At the DFT-HSE06 level, the (011) surface plane of AgGaSeS (space group I212121) (terminated by S over Ga, from the bulk band edges) shows an IP of 6.42 eV. According to DFT-r2SCAN, the (100) surface of Heusler Pd2TiSn (space group Fm-3m) (ending in TiSn over 2 Pd) has a work function of 3.88 eV. According to DFT-r2SCAN, the (10-10) surface plane of BaAg2MgV2O8 (space group P-3) (terminated by AgO (out of AgVO2) over VO (out of AgVO2) and O, from the bulk band edges) has a CBM depth below vacuum of 3.24 eV. At the DFT-HSE06 level, a N-on-O substitution (N_O) in β-tellurium trioxide shows a (3+/2+) CTL above the VBM of 1.04 eV, a (3+/2+) CTL below the CBM of 1.89 eV, a (0/-) CTL above the VBM of 2.77 eV and a (0/-) CTL below the CBM of 0.16 eV.